bare (0001) face of ruthenium, reaction [C6H6N]* + CCTBA → [C6H6N]Co2(CO)5(C6H10)* + CO (CCTBA = dicobalt hexacarbonyl tert-butylacetylene) at a full inhibitor layer of aniline (bound by aniline → C6H6N* + ½ H2; 1.9 per nm²), slab cell with a surface area of 1.57 nm² by r2SCAN+rVV10 (remark: not checked against measurements; a spectator ligand has slipped on or left its metal) -> ΔE_rxn (separated reactants → adsorbed products) -1.55 eV, ΔE, separated reactants → separated products 0.63 eV
bare (110) face of molybdenum, MoO2Cl2 adsorbed on a full inhibitor layer of pyridine (bound by pyridine → C5H4N* + ½ H2; 4.6 per nm²), slab cell with a surface area of 1.54 nm² by r2SCAN+rVV10 (remark: not checked against measurements; it binds more strongly between the inhibitors; the adsorbed precursor is ionized, so this holds only at about one per cell) -> adsorption energy for molecular (undissociated) adsorption, negative if favorable -1.30 eV
aminated monoclinic HfO2(001), with 3.8 bridging NH2 and 3.8 bridging OH per nm², reaction Mo(CO)6 → MoC6O6* (in which its C bonds to the surface's O), 1.06 nm² cell by r2SCAN+rVV10 (remark: this method missed its lab check on barriers; the slab has a lower form) -> activation barrier from the adsorbed state 0.53 eV, transition-state level, with the zero of energy at the separated reactants -0.11 eV
SiO2(101) in the α-cristobalite phase functionalized with Si-H groups at 4.9 nm⁻², reaction Si-H* + Mo(PhEt)2 → Si-Mo(PhEt)(PhEt·H)* (Mo(PhEt)2 = bis(ethylbenzene)molybdenum), slab cell with a surface area of 1.63 nm² by optB88-vdW//r2SCAN+rVV10 (remark: r2SCAN+rVV10 missed its lab check on barriers; a lower path may exist; the saddle may be that of another motion) -> activation barrier from the adsorbed state 1.70 eV, transition-state level, with the zero of energy at the separated reactants 0.88 eV
bare TiN(100) slab, reaction Ru(tmm)(CO)3 → Ru(tmm)(CO)2* + CO* (Ru(tmm)(CO)3 = tricarbonyl(trimethylenemethane)ruthenium) at a full inhibitor layer of 2,2,6,6-tetramethyl-3,5-heptanedione (enol) (bound by Hthd → C11H19O2* + ½ H2; 1.7 per nm²), A = 1.78 nm², P = 10 Pa by transition-state theory on r2SCAN+rVV10 (remark: not checked against measurements; from a constrained structure, not a true saddle; the product can fall back, so it assumes a further step that takes 1 s; with estimated vibrations) -> log10 of the net rate per site in s⁻¹ at 150 °C, ignoring competing reactions -12.7, log10 of the net rate per site in s⁻¹ at 250 °C, ignoring competing reactions -12.9, log10 of the net rate per site in s⁻¹ at 350 °C, ignoring competing reactions -13.0
amorphous MoO3 with 4.1 OH/nm² (model of the native oxide on Mo), reaction [C2H5O]* + Ru(tmm)(CO)3 → [C2H5O]Ru(tmm)(CO)2* + CO (Ru(tmm)(CO)3 = tricarbonyl(trimethylenemethane)ruthenium) at a full inhibitor layer of ethanol (bound by EtOH + OH* → C2H5O* + H2O; 3.4 per nm²), slab cell with a surface area of 1.46 nm² by optB88-vdW//r2SCAN+rVV10 (remark: not checked against measurements; a structure isn't fully relaxed; one patch of a glass that a learned potential made) -> ΔE_rxn (separated reactants → adsorbed products) 0.89 eV
amorphous Si2N2O slab bearing NH2 (1.7 nm⁻²), OH (3.4 nm⁻²) and NH (3.4 nm⁻²), reaction N-H* + Ru(PhEt)(Et-chd) → N-Ru(PhEt)(Et-chd·H)* (Ru(PhEt)(Et-chd) = (1-ethyl-1,4-cyclohexadiene)(ethylbenzene)ruthenium), A = 1.18 nm², P = 10 Pa by transition-state theory on r2SCAN+rVV10 (remark: this method missed its lab check on sticking probabilities; a lower path may exist; its edge-sharing tetrahedra may be unusually reactive; one patch of a glass that a learned potential made; the product can fall back, so it assumes a further step that takes 1 s; the slab has a lower form; with estimated vibrations) -> log10 of the net rate per site in s⁻¹ at 150 °C, ignoring competing reactions -20.9, log10 of the net rate per site in s⁻¹ at 250 °C, ignoring competing reactions -20.0, log10 of the net rate per site in s⁻¹ at 350 °C, ignoring competing reactions -19.4, log10 of the net rate per site in s⁻¹ at 450 °C, ignoring competing reactions -19.0
hydroxylated m-ZrO2(-111) with 4.5 bridging OH/nm², HfCl4 adsorbed on a full inhibitor layer of acetic acid (bound by AcOH + OH* → C2H3O2* + H2O; 4.5 per nm²), less one molecule per cell,, slab cell with a surface area of 1.33 nm² by r2SCAN+rVV10 (remark: not checked against measurements) -> adsorption energy for molecular (undissociated) adsorption, negative if favorable -2.30 eV
bare (110) face of tungsten, reaction Al(iBu)3 → C12H26Al* + H* (by C-H scission; Al(iBu)3 = triisobutylaluminium) at a full inhibitor layer of aniline (bound by aniline → C6H6N* + ½ H2; 2.7 per nm²), A = 1.48 nm², P = 10 Pa by transition-state theory on r2SCAN+rVV10 (remark: not checked against measurements; with estimated vibrations) -> log10 of the prefactor of the reaction from the adsorbed state in s⁻¹ at 250 °C 13.1, log10(k/s⁻¹) from the adsorbed state at 250 °C -3.9
bare Pt(111), reaction Ru(EtCp)(dmpd) → C14H19Ru* + H* (by C-H scission; Ru(EtCp)(dmpd) = (2,4-dimethylpentadienyl)(ethylcyclopentadienyl)ruthenium), 1.07 nm² cell by rev-vdW-DF2//r2SCAN+rVV10 (remark: r2SCAN+rVV10 missed its lab check on barriers; a higher saddle may lie on the way; crowded by its periodic images; its electronic state is in doubt) -> transition-state level, with the zero of energy at the separated reactants -1.68 eV
hydroxylated wurtzite ZnO(0001), with 5.6 bridging OH per nm², reaction O-H* + Ru(EtCp)2 → O-Ru(EtCp)* + EtCpH (Ru(EtCp)2 = bis(ethylcyclopentadienyl)ruthenium) at a full inhibitor layer of butanethiol (bound by BuSH + OH* → C4H9S* + H2O; 5.5 per nm²), less one molecule per cell,, 1.44 nm² cell, gas at 10 Pa by transition-state theory on r2SCAN+rVV10 (remark: not checked against measurements; from a constrained structure, not a true saddle; the polar slab has an unscreened field; with estimated vibrations) -> Arrhenius parameter Ea for the rate constant from the adsorbed state at 250 °C 4.42 eV, log10 of the prefactor of the reaction from the adsorbed state in s⁻¹ at 250 °C 12.9, log10(k/s⁻¹) from the adsorbed state at 250 °C -29.6, decadic logarithm of the reaction probability per incident molecule at 250 °C -43.3
product state of O-H* + Ru(C6H6)(chd) → O-Ru(C6H6)(chd·H)* on a-Al2O3 at 7.2 OH nm⁻², H2 adsorbed, slab cell with a surface area of 1.11 nm² by transition-state theory on ωB97M-V//r2SCAN+rVV10 (remark: not checked against measurements; one patch of a glass that a learned potential made; the slab has a lower form) -> Arrhenius E_des for intact molecular desorption at 250 °C 0.04 eV, log10 of the first-order rate constant for molecular desorption in s⁻¹ at 150 °C 12.6, log10 of the first-order rate constant for molecular desorption in s⁻¹ at 250 °C 12.7, log10 of the first-order rate constant for molecular desorption in s⁻¹ at 350 °C 12.8, log10 of the first-order rate constant for molecular desorption in s⁻¹ at 450 °C 12.8
Cu(100), with half a layer of Cl in fourfold hollows (c(2×2)), reaction Mo(CO)6 → Mo(CO)5* + CO* (and then CO leaves to the gas), 1.01 nm² cell, gas at 10 Pa by transition-state theory on optB88-vdW//r2SCAN+rVV10 (remark: not checked against measurements) -> log10 of the desorption rate constant of the gaseous product in s⁻¹ at 250 °C 12.6
NH2- and H-passivated Si(100)-(2×1) with one of each on every dimer and the NH2 groups lined up on a single side of the row, reaction Si-H* + HfCl4 → Si-HfCl3* + HCl, A = 1.18 nm², P = 10 Pa by transition-state theory on optB88-vdW//r2SCAN+rVV10 (remark: r2SCAN+rVV10 missed its lab check on sticking probabilities; with estimated vibrations) -> log10 of the net rate per site in s⁻¹ at 150 °C, ignoring competing reactions -11.6, log10 of the net rate per site in s⁻¹ at 250 °C, ignoring competing reactions -6.3, log10 of the net rate per site in s⁻¹ at 350 °C, ignoring competing reactions -4.0, log10 of the net rate per site in s⁻¹ at 450 °C, ignoring competing reactions -3.3
bare (0001) face of cobalt, dicobalt hexacarbonyl tert-butylacetylene adsorbed, A = 1.47 nm², P = 10 Pa by transition-state theory on optB88-vdW//r2SCAN+rVV10 (remark: not checked against measurements) -> log₁₀ of the equilibrium fractional surface coverage of the undissociated molecule at 250 °C, reactions excluded 0.0
bare Mo(110) surface versus the bare amorphous HfO2 surface, initial uptake of Mo(CO)6 with no inhibitor, precursor supplied at 10 Pa by transition-state theory on r2SCAN+rVV10 (no better than guessing on published processes) (remark: this method missed its lab check on sticking probabilities; first steps on ideal surfaces, not a film's selectivity; one patch of a glass that a learned potential made; the limits are for a further step that takes 1 s or no time; this approach missed its lab check on selectivity; uptake on Mo(110) may be too high) -> lower bound on log10[r(Mo(110))/r(bare HfO2)] at 150 °C 0.0, lower bound on log10[r(Mo(110))/r(bare HfO2)] at 250 °C 0.1, lower bound on log10[r(Mo(110))/r(bare HfO2)] at 350 °C 0.3, upper bound on log10 of the ratio of the uptake rate on Mo(110) to that on bare HfO2 at 150 °C 3.0, upper bound on log10 of the ratio of the uptake rate on Mo(110) to that on bare HfO2 at 250 °C 3.4, upper bound on log10 of the ratio of the uptake rate on Mo(110) to that on bare HfO2 at 350 °C 3.6
AlN(0001), with NH2 on three in four of the top Al atoms and NH3 on the rest, carrying the product of N-H* + RuCp2 → N-Ru(C5H5)* + CpH, reaction Ru(C5H5)* + H2 → RuH* + CpH, A = 1.00 nm², P = 10 Pa by transition-state theory on HSE06-D3(BJ)//r2SCAN+rVV10 (remark: not checked against measurements; a structure isn't fully relaxed; the polar slab has an unscreened field; the reference surface relaxed to a lower form) -> Ea for desorption of the gaseous product (Arrhenius, 250 °C) 1.92 eV, log10 of the desorption rate constant of the gaseous product in s⁻¹ at 250 °C -0.5
bare β-Mo2N(001), (dimethylamino)trimethylsilane adsorbed, slab cell with a surface area of 1.44 nm² by r2SCAN+rVV10 (remark: r2SCAN+rVV10's magnetism here may be an artefact; the slab has a lower form) -> dipole moment change per cell upon adsorption (positive end outward = positive) 0.70 e Å, Φ(with adsorbate) − Φ(without adsorbate) -0.87 eV, ZPVE contribution to the adsorption energy 0.03 eV, entropy change upon adsorption within the harmonic approximation, T = 250 °C, p = 1 bar -222 J/(mol K)
native oxide of tungsten, modeled as amorphous WO3 with 4.1 OH per nm², reaction Ru(chd)(CO)3 → Ru(chd)(CO)2* + CO (Ru(chd)(CO)3 = tricarbonyl(1,3-cyclohexadiene)ruthenium), slab cell with a surface area of 1.46 nm² by optB88-vdW//r2SCAN+rVV10 (remark: not checked against measurements; one patch of a glass that a learned potential made) -> ΔE_rxn (separated reactants → adsorbed products) 0.23 eV, ΔE, separated reactants → separated products 0.54 eV, energy cost of desorbing the volatile by-product 0.31 eV
bare NiAl(110), reaction Hf(OtBu)4 → Hf(OtBu)3* + OtBu* (Hf(OtBu)4 = tetrakis(tert-butoxo)hafnium), 0.92 nm² cell, gas at 10 Pa by transition-state theory on r2SCAN+rVV10 (remark: this method missed its lab check on sticking probabilities; crowded by its periodic images; the saddle may be that of another motion; with estimated vibrations) -> log10 of the prefactor of the reaction from the adsorbed state in s⁻¹ at 250 °C 12.5, log10(k/s⁻¹) from the adsorbed state at 250 °C 1.5
wurtzite CoO(0001) with 5.7 bridging OH per nm² (a model of cobalt's native oxide), carrying the product of MoO2Cl2 → MoO2Cl* + Cl*, reaction MoO2Cl* + H2 → MoHO2* + HCl, slab cell with a surface area of 1.40 nm² by r2SCAN+rVV10 -> Bader charge of the reacting Mo atom at the transition state 2.51 e, Bader charge of the reacting Cl atom at the transition state -0.53 e
bare (111) face of iridium, reaction HfCl4 → HfCl3* + Cl* at a full inhibitor layer of (dimethylamino)trimethylsilane (bound by SiMe3(NMe2) → SiC5H14N* + ½ H2; 1.9 per nm²), A = 1.59 nm², P = 10 Pa by transition-state theory on r2SCAN+rVV10 (remark: not checked against measurements; a higher saddle may lie on the way; the inhibitors move aside, over an unknown barrier; with estimated vibrations) -> log10 of the prefactor of the reaction from the adsorbed state in s⁻¹ at 250 °C 13.1
bare (111) face of rhodium, reaction MoF6 → MoF5* + F*, slab cell with a surface area of 0.99 nm² by RPBE//r2SCAN+rVV10 (remark: r2SCAN+rVV10 missed its lab check on barriers; its electronic state is in doubt; r2SCAN+rVV10's magnetism here may be an artefact) -> activation barrier from the adsorbed state 1.14 eV, transition-state level, with the zero of energy at the separated reactants 1.18 eV
uncovered cubic TaN(100) in a distorted form, reaction butanal → C4H7O* + H* (by C-H scission, on the surface's metal atoms), slab cell with a surface area of 1.54 nm² by RPBE//r2SCAN+rVV10 (remark: not checked against measurements; a structure isn't fully relaxed; its electronic state is in doubt; the ideal slab's distortion is peculiar to this cell) -> ΔE_rxn (separated reactants → adsorbed products) -0.96 eV
β-Si3N4(0001) with 6.0 OH and 6.0 NH per nm², carrying the product of O-H* + Mo(NtBu)2(NMe2)2 → O-Mo(NtBu)2(NMe2)* + HNMe2, reaction Mo(NtBu)2(NMe2)* + H2 → MoH(NtBu)(NHtBu)(NMe2)*, slab cell with a surface area of 1.50 nm² by r2SCAN+rVV10 (remark: not checked against measurements; a lower path may exist; the precursor's own reaction is doubtful; the slab has a lower form) -> activation barrier from the adsorbed state 1.47 eV, transition-state level, with the zero of energy at the separated reactants 1.41 eV